At the r2SCAN meta-GGA level, the (1 0 0) face of Co₃Fe (I4/mmm, No. 139) (film thickness 5.2 Å) shows a density of states within about 0.2 eV of the Fermi energy of 0.710 states/eV per atom, a near-E_F spin polarization of -62.93 % and a largest atomic spin magnetic moment of 3.185 Bohr magnetons.

At the WC level, the (0 0 1) face of BiIn₂Te (Cmcm, No. 63) (film thickness 12.3 Å) (remark: doubtful) shows a density of states within about 0.2 eV of the Fermi energy of 0.209 states/eV per atom.

At the r2SCAN meta-GGA level, a (110)-oriented film of ZnAu₂Ni (roughly 8 Å in thickness, outermost Au sites occupied by Ag) shows a density of states within about 0.2 eV of the Fermi energy of 0.481 states/eV per atom.

According to HSE06 hybrid DFT, the (0 1 0) face of BiMoTi₄ (C2/m, No. 12) (film thickness 6.8 Å) has a density of states within about 0.2 eV of the Fermi energy of 0.721 states/eV per atom.